Calculated properties

The (10-10) surface plane of Ru (9.4-Å-thick slab) was studied in EAM (force field), where its γ_surf equals 2.9 J/m^2.
The (11-20) surface plane of trigonal ordered In0.5Al0.5Sb (P3m1) (4.5-Å-thick slab) was studied in rSCAN (remark: doubtful: it includes the strain energy of another functional's geometry), where its γ_surf equals 0.4 J/m^2.